Simulation summary

Task: estimate the r2SCAN+rVV10 result for a 2D sheet of ScSb5Se6Te3 [Cm] (2 layers).
Answer: calculated smallest direct gap 0.451 eV

Task: estimate the PET-MAD-S 1.6 (machine-learned potential) result for a neutral Si vacancy in SrRh2SiGe [I4mm] (25-atom cell, from the pure elements).
Answer: formation energy 2.99 eV

Task: estimate the MS-PBEl result for the (111) face of L12 TiRh3 (8.8 Å film).
Answer: work function 4.61 eV

Q: What does BEEF-vdW give for a neutral Se interstitial in Pt3TeS2Se3 [P3m1] (36-atom cell, from the pure elements) (remark: doubtful: it includes the strain energy of another functional's geometry)?
A: The formation energy is 2.63 eV.